First-principles data

YVO4 [I41/amd] was studied in r²SCAN, where its magnetic moment per atom equals 0.00 μ_B/atom.